Ni3P [Cmcm], (001) surface, ending in Ni over NiP
functional: DFT-r2SCAN
vertical relaxation of surface nickel (negative towards the centre of the slab): -0.19 Å